Computed values

[r2SCAN] hexagonal Ru (space group P63/mmc), freestanding 0.68 nm (11-20) film, 5-atomic-layer slab, ordered N adsorption on the top side at a coverage of 5 × 10¹⁴ atoms/cm² (remark: magnetic here, unlike the bulk, perhaps spuriously): vertical distance of nitrogen above the slab's uppermost atom = 0.39 Å, shortest N(ads)–Ru interatomic distance = 1.95 Å